aqueous cleavage of the Hf-O bond of Hf(OH)3-OAl(OH)2(H2O) (a cluster model of doped or mixed HfO2) by F⁻, microsolvated by 3 extra waters, 1 mol/L etchant, metal binds the entering ligand first
functional: ωB97M-V/C-PCM//B3LYP-D4
remark: this method missed its lab check; the change with temperature is unreliable; the metal has fewer neighbors than in many solids, so may react far more easily than its film; the metal may hold too few waters; ωB97M-V's barriers on metals are below measured ones; forms with a further bridge, which can be much lower, were left out
log10 of the Eyring rate per bond in s⁻¹ (80 °C, 1 mol/L of etchant): 2.1

water-induced rupture of the Ge–Ge bond in the model germanium cluster GeH$_{2}$(GeH$_{3}$)-GeH$_{3}$ with the aid of HF in aqueous medium, direct reaction in 1 M etchant without forming an adduct, 3 extra explicit solvent waters
functional: LC-ωPBE-D3(BJ)/SMD//B3LYP-D4
remark: this method missed its lab check; the change with temperature is unreliable; ωB97M-V's barriers for Ge and SiGe are far above those from measured etch rates
log10 of the Eyring rate per bond in s⁻¹ (80 °C, 1 mol/L of etchant): -14.7

aqueous-phase hydrolysis of the Sn-O linkage by H$_{3}$O⁺ in the Sn(OH)$_{3}$-OSn(OH)$_{3}$ cluster representing SnO$_{2}$, 1 M etchant, +2 explicit H2O, hydrolytic cleavage
functional: PBE0-D3(BJ)/SMD//B3LYP-D4
remark: this method missed its lab check; the change with temperature is unreliable; the metal has fewer neighbors than in many solids, so may react far more easily than its film; the metal may hold too few waters; ωB97M-V's barriers on metals are below measured ones; forms with a further bridge, which can be much lower, were left out
log10 of the Eyring rate per bond in s⁻¹ (80 °C, 1 mol/L of etchant): 5.2
log10 of the Eyring rate per bond in s⁻¹ (160 °C, 1 mol/L of etchant): 6.5

the aqueous oxidation of the Si-H bond of Si(OH)F2-H by H2O2, 3 further explicit waters, etchant at 1 mol/L, multistep oxidation
functional: PBE0-D3(BJ)/SMD//B3LYP-D4
remark: this method missed its lab check; the change with temperature is unreliable
log10 of the Eyring rate per bond in s⁻¹ (80 °C, 1 mol/L of etchant): -0.5

Zr-N bond-breaking reaction in wet etching of an oxidized zirconium nitride surface (modeled as the cluster ZrF$_{3}$-NHZr(OH)$_{3}$) by aqueous HF, microsolvated by 3 extra waters, 1 mol/L etchant, metal binds the entering ligand first
functional: r2SCAN-D4/SMD//B3LYP-D4
remark: this method missed its lab check; the change with temperature is unreliable; the metal has fewer neighbors than in many solids, so may react far more easily than its film; the metal may hold too few waters; ωB97M-V's barriers on metals are below measured ones; forms with a further bridge, which can be much lower, were left out
log10 of the Eyring rate per bond in s⁻¹ (80 °C, 1 mol/L of etchant): 4.5

the aqueous cleavage of the Si-Si bond of Si(OH)2-Si on an edge of a ten-atom cage cut from silicon and capped with H, as on a (100) face (a cluster model of silicon) by F⁻, 3 further explicit waters, etchant at 1 mol/L, associative path
functional: LC-ωPBE-D3(BJ)/SMD//B3LYP-D4
remark: this method missed its lab check; the change with temperature is unreliable
log10 of the Eyring rate per bond in s⁻¹ (80 °C, 1 mol/L of etchant): 3.2

the aqueous cleavage of the B-F bond of [B(OH)2F-F]⁻ by water, 3 further explicit waters, in pure water, dissociative path
functional: ωB97M-V/C-PCM//B3LYP-D4
remark: this method missed its lab check; the change with temperature is unreliable
log10 of the Eyring rate per bond in s⁻¹ (80 °C, in pure water): 3.8
log10 of the Eyring rate per bond in s⁻¹ (160 °C, in pure water): 4.0

Si–O cleavage reaction of Si(OH)$_{3}$-OH with HF$_{2}$⁻ (solvent: water), with 3 extra explicit water molecules and 1 M etchant, via an associative route
functional: r2SCAN-D4/SMD//B3LYP-D4
remark: this method missed its lab check; the change with temperature is unreliable
log10 of the Eyring rate per bond in s⁻¹ (80 °C, 1 mol/L of etchant): 5.3

cleavage of the Si–Si bond in the Si cluster model Si(OH)$_{3}$-SiH$_{3}$ by HF in water, with 6 extra explicit water molecules and 1 M etchant, via an associative route
functional: LC-ωPBE-D3(BJ)/SMD//B3LYP-D4
remark: this method missed its lab check; the change with temperature is unreliable
log10 of the Eyring rate per bond in s⁻¹ (80 °C, 1 mol/L of etchant): -2.5

Ge–H oxidation in GeH(SiH$_{3}$)$_{2}$–H (SiGe cluster model) by H$_{2}$O$_{2}$(aq), one-step oxidation, [etchant] = 1 M, 3 extra explicit H2O
functional: r2SCAN-D4/SMD//B3LYP-D4
remark: this method missed its lab check; the change with temperature is unreliable; B3LYP-D4 and ωB97M-V disagree, so the saddle may be misplaced; ωB97M-V's barriers for Ge and SiGe are far above those from measured etch rates
log10 of the Eyring rate per bond in s⁻¹ (80 °C, 1 mol/L of etchant): -1.5

the aqueous cleavage of the Si-N bond of Si(CH3)(OH)2-NHSiH3 (a cluster model of SiCN) by HF, 3 further explicit waters, etchant at 1 mol/L, associative path
functional: DLPNO-CCSD(T)/CBS//B3LYP-D4 plus ωB97M-V/SMD solvation
remark: this method missed its lab check; the change with temperature is unreliable; ωB97M-V's Si-N barriers are far below those from measured etch rates
log10 of the Eyring rate per bond in s⁻¹ (80 °C, 1 mol/L of etchant): 3.2

Si-Si bond cleavage in SiF$_{3}$-SiH$_{3}$ (a cluster model of silicon) by HF$_{2}$⁻ in aqueous solution, with 3 extra explicit water molecules and 1 M etchant, via an associative route
functional: PBE0-D3(BJ)/SMD//B3LYP-D4
remark: this method missed its lab check; the change with temperature is unreliable
log10 of the Eyring rate per bond in s⁻¹ (80 °C, 1 mol/L of etchant): 3.3